Computed values

At the PBE0 level, orthorhombic NaTaO3 [Pnma] shows an optical dielectric constant of 4.35, a lowest optical phonon frequency ω_opt(Γ) of 55 cm⁻¹ and a frequency of the highest optical mode at the Γ point (LO–TO splitting included) of 967 cm⁻¹. At the r2SCAN meta-GGA level, ordered In0.875Al0.125As [F-43m] shows an optical dielectric constant of 11.97. At the r²SCANh level, Ba(ClO3)2 [Fdd2] shows an optical dielectric constant of 2.46, a lowest optical phonon frequency ω_opt(Γ) of 47 cm⁻¹ and a frequency of the highest optical mode at the Γ point (LO–TO splitting included) of 1108 cm⁻¹. At the r²SCANh level, CaCd3O4 [Cmmm] shows an optical dielectric constant of 4.65, a lowest optical phonon frequency ω_opt(Γ) of 104 cm⁻¹ and a frequency of the highest optical mode at the Γ point (LO–TO splitting included) of 511 cm⁻¹. At the r²SCANh level, Ba7W4O19 [C2/m] shows an optical dielectric constant of 4.15, a lowest optical phonon frequency ω_opt(Γ) of 65 cm⁻¹ and a frequency of the highest optical mode at the Γ point (LO–TO splitting included) of 876 cm⁻¹. According to HSE06, on the structure from r²SCAN+U, NaO3 [Imm2] has an optical dielectric constant of 2.32. At the r²SCANh level, Bi2S6O21 [P-1] shows an optical dielectric constant of 2.86, a lowest optical phonon frequency ω_opt(Γ) of 36 cm⁻¹ and a frequency of the highest optical mode at the Γ point (LO–TO splitting included) of 1431 cm⁻¹. At the r²SCANh level, ordered ZnTe0.2Se0.8 [I-4m2] shows an optical dielectric constant of 6.37, a lowest optical phonon frequency ω_opt(Γ) of 49 cm⁻¹ and a frequency of the highest optical mode at the Γ point (LO–TO splitting included) of 243 cm⁻¹. According to HSE06, on the structure from r²SCAN+U, Ba3Fe2WO9 [P63mc] has an optical dielectric constant of 4.70. According to PBE0, Sc2MoO6 [P4_2/mnm] has an optical dielectric constant of 4.97, a lowest optical phonon frequency ω_opt(Γ) of -33 cm⁻¹ and a frequency of the highest optical mode at the Γ point (LO–TO splitting included) of 858 cm⁻¹. At the HSEsol level, Ca2PdH4 [I4/mmm] shows an optical dielectric constant of 10.65, a lowest optical phonon frequency ω_opt(Γ) of 122 cm⁻¹ and a frequency of the highest optical mode at the Γ point (LO–TO splitting included) of 1833 cm⁻¹. At the HSE06 hybrid DFT level, CdAlSbTe [R3m] shows an optical dielectric constant of 8.66, a lowest optical phonon frequency ω_opt(Γ) of 41 cm⁻¹ and a frequency of the highest optical mode at the Γ point (LO–TO splitting included) of 322 cm⁻¹. According to r²SCAN0, Ba4PtO6 [R-3c] has an optical dielectric constant of 4.07, a lowest optical phonon frequency ω_opt(Γ) of 55 cm⁻¹ and a frequency of the highest optical mode at the Γ point (LO–TO splitting included) of 555 cm⁻¹. According to HSE06, on the structure from r²SCAN+U, R-phase BiFeO3 has an optical dielectric constant of 6.31. According to r²SCANh, Ga2Te3 [Cc] has an optical dielectric constant of 8.81, a lowest optical phonon frequency ω_opt(Γ) of 41 cm⁻¹ and a frequency of the highest optical mode at the Γ point (LO–TO splitting included) of 245 cm⁻¹. According to HSE06, on the structure from r²SCAN+U, LiMnVO4 [Cmcm] has an optical dielectric constant of 3.99.